Computed values

At the TM level, eta-AuSn4 [Ccce, #68] (+1.6% biaxial strain in the (001) plane) shows a calculated electronic band gap of 0.00 eV.
According to rev-vdW-DF2, Sr4As2ClBr [P2/m] has a directional harmonic mean hole mass ⟨1/m_h*⟩⁻¹ of 0.560 m0.
At the hybrid DFT (HSE06) level, Sc2TiPt3 [Immm, #71] shows an average volume per atom of 17.5 A^3/atom.
At the hybrid DFT (HSE06) level, CaLiSn [I4/mmm, #139] (on the lattice of CaLiBi) (remark: doubtful) shows an electronic density of states near the Fermi level (within about 0.2 eV) of 0.509 states/eV per atom.
At the DFT (r2SCAN) level, Ag2ZnGa [I-4m2, #119] shows an ab-plane ρ × λ of 9.824 10⁻¹⁶ Ω m².
According to PET-MAD-S 1.6 (machine-learned potential), BaZnSi3 [I-4m2] has a Voigt–Reuss–Hill shear modulus of 26.59 GPa, a Young's modulus (Voigt–Reuss–Hill average) of 69.76 GPa, a C11 of 96.31 GPa, a C12 of 49.52 GPa, a C13 of 48.30 GPa and a C33 of 76.06 GPa.
At the PET-OMAD-S (machine-learned potential) level, K2CdSiS4 [I-42m] shows an average volume per atom of 23.4 A^3/atom.
At the DFT (PBEsol) level, Zn3S2Se [Pmn2_1, #31] shows an average volume per atom of 20.2 A^3/atom.
At the DFT (PBEsol) level, CdIn2S2Se2 [C2, #5] shows an electron effective mass m* of 0.13 m0.
At the SCAN+rVV10 level, PoAlGaS4 [I-4] shows an average volume per atom of 23.7 A^3/atom.
According to MACE-MPA-0 (machine-learned potential), Ca4Pt2FeNiN2 [I4/mmm] (+0.8% biaxial strain in the (001) plane) has an average volume per atom of 17.8 A^3/atom.
According to PET-OMat-S (machine-learned potential), ordered Sn0.2Si0.8C [Imm2, #44] has an E_f of -0.01 eV/atom.
At the DFT (r2SCAN) level, Sc2Pt3Al [R-3m] shows a c-axis resistivity–mean free path product of 7.041 10⁻¹⁶ Ω m².
At the evGW@r2SCAN level, Ba2GeO4 [I4/mmm] (on the lattice of Ba2SnO4) shows a calculated electronic band gap of 4.27 eV.
According to vdW-DF3-opt2, InBiTa2O8 [P-1, #2] (-0.8% biaxial strain in the (001) plane) has a calculated electronic band gap of 3.18 eV.
At the MVS level, Al2B4AsP3Sb2 [Cm, #8] (remark: doubtful) shows an electron effective mass m* of 0.33 m0.
According to hybrid DFT (HSE06), ScZrSi2Sb2 [P4mm, #99] has a C33 of 188.6 GPa, a C44 of 84.11 GPa, a Poisson's ratio (Voigt–Reuss–Hill average) of 0.185, a v_L (polycrystal) of 5.847 km/s, a speed of sound (shear waves, polycrystal) of 3.633 km/s and an elastic Debye temperature θ_D of 437.2 K.
At the HISS level, Nb3Al2 [P4/mbm] shows an electronic density of states near the Fermi level (within about 0.2 eV) of 0.263 states/eV per atom, a Voigt–Reuss–Hill shear modulus of 119.1 GPa, a Young's modulus (Voigt–Reuss–Hill average) of 293.0 GPa, a C11 of 331.6 GPa, a C12 of 106.5 GPa and a C13 of 117.8 GPa.
At the DFT (LDA) level, Na4AuBr2Cl [P2/m, #10] shows an average volume per atom of 23.0 A^3/atom.
According to DFT (r2SCAN), CaMgRh2Ge2 [P-3m1, #164] has an average volume per atom of 18.2 A^3/atom.
At the DFT (LDA) level, Y2In2Se5S [Cm, #8] (-4.5% uniaxial strain along [001]) shows an average volume per atom of 26.2 A^3/atom.
According to rVV10, NbTi2Se6 [R-3, #148] has an E_f of -0.97 eV/atom.
At the rMS-RPBEl level, Ti4GeC2S [P-6m2, #187] shows an electronic density of states near the Fermi level (within about 0.2 eV) of 0.388 states/eV per atom.
According to DFT (LDA), Y2AsN [P4/mmm, #123] (at 5 GPa) has an average volume per atom of 18.0 A^3/atom.
According to AM05, BaPb2O3 [C2/c, #15] has an E_f of -1.63 eV/atom.
At the DFT (PBEsol) level, IrSb3 [Im-3] (-2.4% biaxial strain in the (111) plane, other dimensions held) shows a calculated direct gap E_g,dir of 0.332 eV.
At the hybrid DFT (HSE06) level, FeIr7 [Fm-3m] (at 15 GPa) (remark: not the ground state) shows a calculated electronic band gap of 0.00 eV.
At the r2SCAN+D3(BJ)-ATM level, HfTi2SiC4 [P3m1, #156] (+1.6% biaxial strain in the (0001) plane) shows an energy relative to the unstrained structure of 5.215 meV atom⁻¹ and an average in-plane stress (σ_xx + σ_yy)/2 (tensile > 0) of 3.959 GPa.
According to DFT (PBEsol), Pb4SSe2Te [C2/m, #12] has a lowest optical phonon frequency at Γ (imaginary shown as negative) of 32.41 cm⁻¹.
According to PET-OMat-S (machine-learned potential), V3W5 [Im-3m, #229] (+0.75% biaxial strain in the (110) plane) (remark: without LO-TO splitting) has an ω_max(Γ) of 290 cm⁻¹.
According to r2SCAN+SOC, ScAg5Si [P4/mmm, #123] (on the lattice of ScPt5Si) has an electronic density of states near the Fermi level (within about 0.2 eV) of 0.519 states/eV per atom.
At the PET-OMat-S (machine-learned potential) level, BaSrGaGe [Amm2] shows a compression modulus of 26 GPa.